Computed values

Q: What does r2SCAN+rVV10 give for F-43m CdTe(110)/P42/mnm GeO2(100)?
A: The ideal work of separation (W_sep) is 0.33 J/m2, the shortest interatomic distance across the interface is 2.40 angstrom and the interface dipole potential step ΔV is -0.77 eV.

Q: What does r²SCAN give for substitutional Bi on the N site at the AlN/GaN(0001) interface (2.85 × 10¹⁴ atoms per square centimeter)?
A: The energy to transfer the dopant from the GaN interior to the interface is 0.01 eV, the energy to transfer the dopant from the AlN interior to the interface is -2.09 eV and the partition energy in AlN relative to GaN is 2.10 eV.